First-principles data

We ran DFT (r2SCAN) on a S atom occupying an O lattice site in baddeleyite-type hafnium(IV) oxide (O site surrounded by 3 Hf atoms averaging 2.08 Å away, m_tot(q = +1) = 1 μB, m_tot(q = 0) = 0 μB) (remark: it has rearranged away from the named sites; one charge is never the lowest (negative U); this method missed its lab check) and found that its E(1+/0) - E_VBM is 0.88 eV and its E_CBM - E(1+/0) is 3.71 eV.